## V2PtTe6 (C2/m), free-standing 2D crystal, 1L
r2SCAN+D3(BJ)-ATM results
work function: 5.07 eV

## ZnPdRhMg (F-43m), (1 1 0) facet, film 8.6 angstroms in thickness
DFT-HSE06 results
work function: 4.31 eV